Calculated properties

gaseous ZnH(OH), name: hydrido(hydroxo)zinc
functional: G0W0@ωB97X-D3(BJ)//ωB97X-D3(BJ)
remark: not checked against measurements
binding energy of occupied level 2 (counted from the highest, with levels of like energy grouped): 11.5 eV
binding energy of occupied level 3 (counted from the highest, with levels of like energy grouped): 12.4 eV
binding energy of occupied level 4 (counted from the highest, with levels of like energy grouped): 15.2 eV
binding energy of occupied level 5 (counted from the highest, with levels of like energy grouped): 17.7 eV
binding energy of occupied level 6 (counted from the highest, with levels of like energy grouped): 18.2 eV
binding energy of occupied level 7 (counted from the highest, with levels of like energy grouped): 29.8 eV